Calculated properties

CsU(AsO4)2 (P-3m1) by HSE06 => calculated band gap 3.93 eV
Tl3Tb2HoS6 (C2/m) by r2SCAN+rVV10 => electrons per atom (filled shells, Tl 6s) 1.9, band centre from the valence band top (filled shells, Tl 6s) -4.61 eV, electrons per atom (filled shells, Tl 6p) 0.9, electrons per atom (filled shells, Tb 5d) 1.8, electrons per atom (filled shells, Ho 5d) 1.8, electrons per atom (filled shells, S 3p) 4.7
BaPdThTe3 (Cmcm) by r2SCAN+rVV10 => mean Bader charge (Ba) 1.39 e, mean Bader charge (Pd) -0.41 e, mean Bader charge (Th) 2.00 e, mean Bader charge (Te) -0.99 e
Rb2KMn2F7 (I4/mmm) by r2SCAN+U => energy of formation -3.02 eV/atom
RaGdMn2O5 (P4/mmm) by r2SCAN+U => field gradient Vzz (Mn) 0.80 ×10²¹ V/m², field gradient's asymmetry (Mn) 0.00, quadrupole coupling size (Mn) 6.38 MHz, highest NQR line (Mn) 1.91 MHz
RhSe (Cmcm) by r2SCAN+rVV10 => colour CIELAB (L*) 68, colour CIELAB (a*) -4, colour CIELAB (b*) -5, colour CIELAB (C*) 6
Cu4CrS4 (I-42m) by r2SCAN => quadrupole coupling size (S) 3.81 MHz, highest NQR line (S) 1.91 MHz
SrCo2(AsO4)2 (P-1) by HSE06 => calculated band gap 4.06 eV